First-principles data

When Hf2Pd (space group I4/mmm, tetragonal) is calculated with PBE, the in-plane ρ0 × λ (⊥ c) is 12.38 10⁻¹⁶ Ω m² and the ρ0λ along c is 12.28 10⁻¹⁶ Ω m².